Simulation summary

rev-vdW-DF2//r2SCAN+rVV10 run on bare Ru(0001) surface, reaction MoO2Cl2 → MoO2Cl* + Cl* at a full inhibitor layer of (dimethylamino)trimethylsilane (bound by SiMe3(NMe2) → SiC5H14N* + ½ H2; 1.9 per nm²), less one molecule per cell,, 1.57 nm² of surface per supercell (remark: not checked against measurements) finished: ΔE, separated reactants → adsorbed products = -3.16 eV